First-principles data

compound & space group & case & theory & remark & result \\
\hline
Al$_5$P$_3$Sb$_2$ & Imm2, No. 44 & - & PBEsol+D3(BJ) & - & calculated bandgap energy 0.25 eV \\
Sr$_2$ZrAlO$_6$ & Fm$\bar{3}$m, No. 225 & substitutional W impurity at the Zr site (WZr), 1 of 4 replaced & r2SCAN meta-GGA & - & electronic density of states near the Fermi level (within about 0.4 eV) 0.319 states/eV per atom \\
BeTl2SiTe4 & I-42m & (100) surface, 4.2 Å film & HSE06 hybrid DFT & - & valence band maximum below the vacuum level 5.61 eV \\
TiMo$_2$Si$_3$Ge$_3$ & C2, No. 5 & - & PET-OMat-S (machine-learned potential) & - & v$_t$ (polycrystal) 4.115 km s⁻¹; elastic Debye temperature θ$_D$ 554.2 K \\
(110)-oriented Co$_2$ZnAl$_3$ surface & P4/mmm, No. 123 & 6.1 Å slab & r2SCAN+rVV10 & - & surface energy γ 1.82 J m-2 \\
Ti2Pt2AlSb & I-42d & - & HSE06 hybrid DFT & - & volume per atom 18.6 A^3/atom \\
MgF$_2$ & - & film, in (110) orientation,, slab thickness of about 10 Å & DFT-LDA & - & calculated bandgap energy 5.66 eV \\
Cs$_2$Li$_4$AsSb & Pmm2, No. 25 & substitutional Pt impurity at the Li site (PtLi) (next to 1 As, 3 Li and 2 Sb), 1 of 16 replaced & r2SCAN+rVV10 & doubtful & M$_{tot}$ per cell 0.500 μB; maximum local spin moment 0.147 μB \\
Ge$_6$Sn$_3$SiC$_6$ & Pm, No. 6 & - & DFT (PBEsol) & - & E$_{form}$ 0.59 eV atom⁻¹ \\
MoVS$_3$Se & P3m1, No. 156 & - & DFT-LDA & - & electronic density of states near the Fermi level (within about 0.4 eV) 0.315 states/eV per atom; spin polarization near E$_F$ -15.71 %; maximum local spin moment 0.824 μB \\
TlCdAsBr6 & P312 & - & DFT (PBEsol) & without LO-TO splitting & highest phonon wavenumber at q = 0 (without LO–TO splitting) 191 cm^-1 \\
HfTe & P4/nmm, No. 129 & two-dimensional crystal, 2 monolayers & HSE06+D3(BJ) & - & vacuum work function 3.35 eV \\
perovskite CaTiO$_3$ & Pnma, No. 62 & substitutional vanadium impurity at the Ti site, 1 of 8 replaced & r2SCAN+D3(BJ) & - & substitution energy E$_{sub}$ 2.30 eV \\
Ga2SeS & P-3m1 & sheet, 2 layers & HSE06@PBE & - & valence band maximum below the vacuum level 6.27 eV \\
fluorite-type PtAl2 & Fm-3m & As substituting for Pt, 1 in 16 & DFT (PBEsol) & doubtful & substitution energy E$_{sub}$ 1.41 eV \\
Sb$_2$S$_2$Te & R3m, No. 160 & - & HISS & - & average electron effective mass 0.98 m₀ \\
(010)-oriented KAuSe surface & Cmcm, No. 63 & 12.2 Å slab & r2SCAN meta-GGA & - & electron affinity χ 2.25 eV \\
(110)-oriented Y$_3$Rh$_2$In surface & P4/mmm, No. 123 & 4.8 Å slab & HSE06 hybrid DFT & doubtful & electronic density of states near the Fermi level (within about 0.2 eV) 0.419 states/eV per atom \\
Mg$_{14}$CrGa & P$\bar{6}$m2, No. 187 & neutral Ga self-interstitial (Ga$_{\mathrm{i}}$), 32-atom simulation cell, with respect to the elemental phases & r2SCAN meta-GGA & doubtful: it includes the strain energy of another functional's geometry & defect formation enthalpy ΔH$_f$ 1.42 eV \\
(101)-oriented Ru$_2$Co$_3$Al$_5$ surface & P4/mmm, No. 123 & 11.3 Å slab & mTASK & - & vacuum work function 3.36 eV \\
ilmenite-type LiNbO$_3$ & - & substitutional Se impurity at the Nb site (SeNb), 1 of 8 replaced & DFT (PBEsol) & - & M$_{tot}$ per cell 1 μB; maximum local spin moment 0.143 μB \\
MgCd$_2$O$_3$ & Cmc2$_1$, No. 36 & - & HSE06 hybrid DFT & - & calculated largest gap near E$_F$ 2.274 eV; calculated E$_{LUMO}$ − E$_{HOMO}$ 2.274 eV \\
HBiSe$_2$O$_6$ & - & neutral Se vacancy (VSe) (site 1 of 2) in a sheet, 30-atom host supercell & DFT (PBEsol) & doubtful & valence band maximum below the vacuum level 5.86 eV \\
Zr$_5$Ti$_3$N$_8$ & P4/mmm, No. 123 & - & DFT-LDA & - & electronic density of states near the Fermi level (within about 0.4 eV) 0.385 states/eV per atom \\